First-principles data

Within transition-state theory on HSE06-D3(BJ)//r²SCAN+rVV10, the reaction N-H* + MoCp2H2 → N-MoH2(C5H5)* + CpH (MoCp2H2 = bis(cyclopentadienyl)dihydridomolybdenum) at a full inhibitor layer of acetylacetone (enol) (bound by Hacac + NH2* → C5H7O2* + NH3; 3.4 per nm²), less one molecule per cell, on amorphous Si₃N₄ with 4.3 NH₂ and 4.3 NH per 100 Å² of surface (cell footprint 1.16 nm², gas pressure set to 10 Pa) (remark: not checked against measurements; a spectator ligand has slipped on or left its metal; its edge-sharing tetrahedra may be unusually reactive; one patch of a glass that a learned potential made; the slab has a lower form; with estimated vibrations) is found to have a log10 of the net rate per site in s⁻¹, ignoring competing reactions (150 °C) of -35.4, a log10 of the net rate per site in s⁻¹, ignoring competing reactions (250 °C) of -28.9 and a log10 of the net rate per site in s⁻¹, ignoring competing reactions (350 °C) of -24.5.
Within transition-state theory on r²SCAN+rVV10, the reaction Ru(tmm)(CO)3 → Ru(tmm)(CO)2* + CO (Ru(tmm)(CO)3 = tricarbonyl(trimethylenemethane)ruthenium) at a full inhibitor layer of aniline (bound by aniline → C6H6N* + H*; 1.4 per nm²), less one molecule per cell, on dried amorphous SiO₂ with 1.4 × 10¹⁴ free OH/cm² and strained, exposed surface Si (cell footprint 1.45 nm², gas pressure set to 10 Pa) (remark: not checked against measurements; an unconfirmed saddle; one patch of a glass that a learned potential made; the slab has a lower form; with estimated vibrations) is found to have a log10 of the net rate per site in s⁻¹, ignoring competing reactions (150 °C) of -15.1, a log10 of the net rate per site in s⁻¹, ignoring competing reactions (250 °C) of -12.4 and a log10 of the net rate per site in s⁻¹, ignoring competing reactions (350 °C) of -10.6.